Formula, Case, Method, "min. Co-W interatomic distance, d_min [angstrom]", QTAIM (Bader) atomic charge of the Co solute [e], Dilation normal to the GB plane relative to the clean GB [angstrom]
Co at the Σ3 (111)[1-10] STGB in bcc W, "interstitial segregant, 2.87 atoms/nm² of boundary", r2SCAN, 2.27, -0.69, 0.27